DFT results

Ta3NbP4 in Imm2
functional: OFR2
density of electronic states g(E) within roughly 0.2 eV on either side of the Fermi level: 0.164 states/eV per atom